Calculated properties

According to r2SCAN+rVV10, O7SbTa2 [R-3] has a formation energy from the elements of -2.35 eV per atom.

According to r2SCAN+rVV10, CoFeSe3 [Pca21] has a formation energy from the elements of -0.28 eV per atom.

According to r2SCAN+U, Mn7O12P [I41/acd] has a formation energy from the elements of -2.17 eV per atom.

At the r²SCAN level, TiCu3Au2 [P-1] shows a formation energy from the elements of -0.18 eV per atom.